Calculated properties

Formula; Symmetry; System; Theory; Remark; Lowest optical phonon at the zone centre (negative if imaginary) [cm⁻¹]
calcium copper iron oxide Ca2CuFeO4; P4/mmm; -; rigid-ion Morse (force field); doubtful: it relaxed to a cell whose proportions differ from the given one's by over 8%; -59.60
strontium hafnium lead oxide Sr2HfPbO6; P4/mmm; -; MACE-MPA-0+D3(BJ) (machine-learned potential); -; -87.35
cesium gold oxide CsAu3O2; P-3m1; -; DFT (PBE); -; 34.78
CdI2-type hafnium disulfide; -; +1.5% equibiaxial strain in (0001); PBE+D3(BJ); -; 153.2
Ce2CoAgIn; Pmc21; -; MACE-MPA-0 (machine-learned potential); -; 43.94
LiFeSbO4; Pnma; -; PET-OMat-S (machine-learned potential); not the ground state; -149.4
NiAs-type SnCu; -; -; PET-MAD-S 1.6 (machine-learned potential); -; 101.2
barium calcium titanium oxide BaCaTi2O6; P4/mmm; -; PET-MAD-S 1.6+D3(BJ) (machine-learned potential); -; -124.9